Simulation summary

Calculations on SbOF (space group P2<sub>1</sub>/c) with Meep, on r²SCAN+rVV10 with the gap of HSE06 yield a wire-grid extinction ratio at 193 nm of 24.1 dB and a wire-grid transmittance at 193 nm of 33 %.

With r²SCAN+U, we obtain for Cu2NiTiO4 (space group C2/c) a density of 5.52 g/cm³ and an energy above competing phases of 4 meV/atom. Experimentally, Cu2NiTiO4 (CuFeO2 type, R-3m) has a density of 5.48 g/cm³ (X-ray density).

With DFT (r2SCAN), we obtain for the (1 1 2) surface plane of MgZn<sub>2</sub>NF<sub>3</sub> (space group P4/mmm) a surface energy of 0.64 J/m².

With r²SCAN+rVV10, we obtain for Ag<sub>2</sub>ZnI<sub>4</sub> (space group Fd-3m) a computed band gap of 1.61 eV.

With r²SCANh, we obtain for CuV2O6 (space group P21/c) a computed band gap of 2.13 eV.

Calculations on ThVN3 (space group C2/c) with DFT (r2SCAN) yield a formation energy of -1.50 eV per atom.

With r²SCAN+U, we obtain for Sm7Mo7O30 (space group R-3) (remark: 4f moments left out; the magnetic order is undecided) a net magnetic moment of 0.07 μB per atom.

With DFT (r2SCAN), we obtain for CaLaAgSe<sub>2</sub>S (space group Cmcm) a density of 5.49 g/cm³, an energy above competing phases of 36 meV/atom and a cohesive energy of 4.62 eV/atom.

Calculations on KMo<sub>3</sub>Se<sub>3</sub> (space group P6<sub>3</sub>/m) with DFT (r2SCAN) yield a width of the clear window above the lowest plasmon of 1.14 eV, a width of the hyperbolic range of photon energy of 0.44 eV, a chroma C* of 4, a lightness L* of 68, a redness a* of -1 and a yellowness b* of -4.

Calculations on the (11-20) surface plane of CdAl<sub>2</sub>O<sub>4</sub> (space group R-3) with DFT (r2SCAN) yield an ionization potential of 6.03 eV.

With DFT (r2SCAN), we obtain for CoNi<sub>2</sub>Be<sub>3</sub> (space group P-3m1) a bulk modulus of 206 GPa.

Calculations on SnGeTe2 (space group R3m) with r²SCAN+rVV10 yield a density of 6.25 g/cm³, an energy above competing phases of 29 meV/atom and a cohesive energy of 3.26 eV/atom.

With DFT (r2SCAN), we obtain for the (0001) surface of Nb3BN (space group R-3) a surface energy of 2.61 J/m².

With HSE06+D3, we obtain for BHSe (space group P6<sub>3</sub>mc) a computed band gap of 4.06 eV.

With derived from AMSET without the carriers' screening of phonons (r²SCAN's bands fitted to HSE06's, with spin-orbit coupling), and from the phonons' Boltzmann equation (r²SCAN+rVV10), we obtain for TlScSe<sub>2</sub> (space group R-3m) (temperature: 300) a peak figure of merit with electrons at 300 K for the calculated lattice of 0.14.

Calculations on Pd<sub>2</sub>Cd (space group R-3m) with rev-vdW-DF2 yield a formation energy of -0.20 eV per atom.